DFT results

According to r²SCAN+rVV10, the band of the bend of CH bonded to two C and two Ta (mixed with the skeletal bend at CH bonded to two C and two Ta; the 8th highest in wavenumber of 9 such; one mode per cell) at the reacting site after the step RuCp2 → Ru(C5H5)* + C5H5* on uncovered (110) face of tantalum (1.2 nm² per periodic cell) (remark: not checked against measurements; the product may have lower forms) has an IR intensity per cell with the field normal to the surface of 0.7 km/mol.
At the rev-vdW-DF2 level, the band of the bend of OH bonded to Si (mixed with the antisymmetric Si-O stretch of O bonded to two Si; the higher in wavenumber of 2 such; one mode per cell) at the reacting site after the step O-SiMe3* + SiH(NMe2)3 → O-SiH(NMe2)2* + SiMe3(NMe2) (earlier: SiMe3(NMe2) binds at O-H and loses NMe2 as HNMe2) on low-cristobalite SiO2(101) (single-silanol coverage: 4.9 nm⁻²) (1.6 nm² per periodic cell) (remark: not checked against measurements; the product may have lower forms) shows an IR intensity per cell with the field normal to the surface of 66 km/mol.
According to rev-vdW-DF2, the band of the Mo-Cl stretch of Cl bonded to Mo (one mode per cell) at the reacting site before the step MoO2Cl* → MoO2* + Cl* (earlier: MoO2Cl2 dissociates at its bond to Cl) on bare Ge(100), with buckled dimers (p(2×2)) (1.3 nm² cell) (remark: not checked against measurements) has an IR intensity per cell with the field normal to the surface of 39 km/mol.
According to PBEsol, the band of the N-H stretch of hydrogen-bonded NH bonded to two Si (one mode per cell) at the reacting site after the step Ru(chd)(CO)3 → Ru(chd)(CO)2* + CO (chd = 1,3-cyclohexadiene) on β-Si3N4(0001) covered with NH2 (6.0 nm⁻²) and NH (6.0 nm⁻²) (1.5 nm² per periodic cell) (remark: not checked against measurements; the product may have lower forms) has an IR intensity per cell with the field normal to the surface of 19 km/mol.
At the PBEsol level, the band of the antisymmetric deformation of CH3 bonded to Ir (2 modes per cell) at the reacting site before the step Me* + H* → CH4 (earlier: CH4 dissociates at a bond to H) on bare Ir(111) (1.0 nm² cell) (remark: not checked against measurements) shows an IR intensity per cell with the field normal to the surface of 0.0 km/mol.
At the PBEsol level, the band of the antisymmetric Cu-O stretch of O bonded to three Cu and Hf (one mode per cell) at the reacting site after the step HfCl4 → HfCl3* + Cl* on bare Cu2O(111) surface (1.2 nm² per periodic cell) (remark: not checked against measurements; another termination may be more stable; the product may have lower forms) shows an IR intensity per cell with the field normal to the surface of 0.1 km/mol.
At the r²SCAN+rVV10 level, the band of the umbrella of CH3 bonded to Si (3 modes per cell) at the reacting site after the step SiMe3(NMe2) → SiMe3* + NMe2* on bare InP(110) (1.5 nm² cell) (remark: not checked against measurements; the product may have lower forms) shows an IR intensity per cell with the field normal to the surface of 11 km/mol.
According to PBEsol, the band of the antisymmetric deformation of CH3 bonded to Si (6 modes per cell) at the reacting site after the step O-H* + SiMe3(NMe2) → O-SiMe3* + HNMe2 on OH-terminated Si(111) (one OH per surface Si atom) (1.2 nm² per periodic cell) (remark: not checked against measurements; an idealized termination; the product may have lower forms) has an IR intensity per cell with the field normal to the surface of 12 km/mol.
According to PBEsol, the band of the Si-O stretch of O bonded to Mo and Si (mixed with the Mo-O stretch of O bonded to Mo and Si; bend of GeH bonded to three Si; one mode per cell) at the reacting site after the step O-H* + MoO2Cl2 → O-MoO2Cl* + HCl on Si0.5Ge0.5(100) decorated with OH on each dimer's Si atom and H on its Ge atom, zigzag along the row (1.2 nm² per periodic cell) (remark: not checked against measurements; one random arrangement of the alloy; the product may have lower forms) has an IR intensity per cell with the field normal to the surface of 0.6 km/mol.
At the PBEsol level, the band of the Ga-O stretch of OH bonded to Ga (one mode per cell) at the reacting site before the step O-H* + O-SiH2(NEt2)* → (O)2SiH2* + HNEt2 (earlier: SiH2(NEt2)2 binds at O-H and loses NEt2 as HNEt2) on OH-terminated amorphous InGaZnO4 (6.9 OH nm⁻²) (1.2 nm² per periodic cell) (remark: not checked against measurements; one small patch, and a learned potential made the glass) shows an IR intensity per cell with the field normal to the surface of 13 km/mol.
At the PBEsol level, the band of the symmetric Mo-O stretch of O bonded to three Mo (8 modes per cell) on O-covered Mo(110) (2×1, 0.5 ML, threefold hollows) (1.1 nm² per periodic cell) (remark: not checked against measurements) shows an IR intensity per cell with the field normal to the surface of 34 km/mol.
According to PBEsol, the band of the bend of OH bonded to two Hf (mixed with the Hf-O stretch of OH bonded to two Hf; symmetric Hf-O stretch of OH bonded to two Hf; the 6th highest in wavenumber of 7 such; one mode per cell) at the reacting site after the step O-HfCl3* + H2O → O-HfCl2(OH)* + HCl (earlier: HfCl4 binds at O-H and loses Cl as HCl) on OH-terminated amorphous HfO2 (6.7 OH nm⁻²) (1.2 nm² per periodic cell) (remark: not checked against measurements; one small patch, and a learned potential made the glass; the product may have lower forms) has an IR intensity per cell with the field normal to the surface of 6.3 km/mol.
According to PBEsol, the band of the Mo-O stretch of O bonded to Mo and Pt (one mode per cell) at the reacting site after the step MoO2Cl2 → MoO2Cl* + Cl* on uncovered (111) face of platinum (1.1 nm² per periodic cell) (remark: not checked against measurements; the product may have lower forms) has an IR intensity per cell with the field normal to the surface of 0.7 km/mol.
According to rev-vdW-DF2, the band of the rock of CH3 bonded to N (the 2nd highest in wavenumber of 3 such; one mode per cell) at the reacting site after the step SiMe3(NMe2) → SiMe3* + NMe2* on uncovered (111) face of rhodium (1.0 nm² per periodic cell) (remark: not checked against measurements; the product may have lower forms) has an IR intensity per cell with the field normal to the surface of 0.0 km/mol.
According to rev-vdW-DF2, the band of the O-H stretch of weakly hydrogen-bonded OH bonded to two Al (the lower in wavenumber of 2 such; one mode per cell) at the reacting site before the step O-SiMe3* + Al2Me6 → O-Al2Me5* + SiMe4 (earlier: SiMe3(NMe2) binds at O-H and loses NMe2 as HNMe2) on hydroxylated α-Al2O3(0001), with 15.3 bridging OH per nm² (1.4 nm² cell) (remark: not checked against measurements) has an IR intensity per cell with the field normal to the surface of 3.9 km/mol.
According to rev-vdW-DF2, the band of the O-H stretch of hydrogen-bonded OH bonded to three La (one mode per cell) at the reacting site after the step O-H* + MoO2Cl2 → O-MoO2Cl* + HCl on hydroxylated hexagonal La2O3(0001), with 10.0 OH per nm² (1.2 nm² cell) (remark: not checked against measurements; one of several forms of this termination; the product may have lower forms) has an IR intensity per cell with the field normal to the surface of 17 km/mol.
According to rev-vdW-DF2, the band of the umbrella of CH3 bonded to Si (one mode per cell) at the reacting site before the step SiMe3* → SiMe2* + Me* (earlier: SiMe3(NMe2) dissociates at its bond to NMe2) on uncovered (0001) face of ruthenium (1.0 nm² per periodic cell) (remark: not checked against measurements) has an IR intensity per cell with the field normal to the surface of 1.2 km/mol.
According to r²SCAN+rVV10, the band of the bend of SiH bonded to three C (2 modes per cell) at the reacting site before the step H* + H* → H2(g) (at an atom of a step's edge and the lower terrace's nearest (C-H and Si-H); with very narrow terraces) on (0001)-oriented 4H-SiC with bilayer surface steps and an adlayer of H (2.6 nm² per periodic cell) (remark: not checked against measurements; less sure, as it couples to atoms that were held) has an IR intensity per cell with the field normal to the surface of 0.2 km/mol.